First-principles data

* WSn2S2Se4 (P3m1): GGA-PBEsol calculated energy band gap 0.00 eV
* Cd3SnSe4 (I-42m), -2% uniaxial strain along [100]: mBEEF mean atomic volume 31.4 A^3/atom
* TaPt2Cu (Pmmm): PET-OMat-S (machine-learned potential) mean atomic volume 15.2 A^3/atom
* MgLi₂SnTe₄ (#82), at 2 GPa: r²SCAN (remark: without LO-TO splitting) highest-frequency Γ mode without LO–TO splitting 362 cm⁻¹
* CdY₃N (#221): PET-MAD-S 1.6 (machine-learned potential) Voigt–Reuss–Hill shear modulus 59.46 GPa, Hill Young's modulus EH 146.7 GPa, elastic constant C11 163.4 GPa, elastic constant C12 55.96 GPa, elastic constant C44 63.65 GPa, Poisson's ratio from the Hill-averaged bulk and shear moduli 0.234
* Y₂PdN₂ (#139): HSE06 (remark: doubtful: it includes the strain energy of another functional's geometry) E_f -1.52 eV per atom
* Lu2Sc2InN5 (R3m): GGA-PBEsol softest optical mode frequency at q = 0 (negative if unstable) 77.36 cm⁻¹
* YNiB₂ (#38), at 2 GPa: rev-vdW-DF2 mean atomic volume 13.3 A^3/atom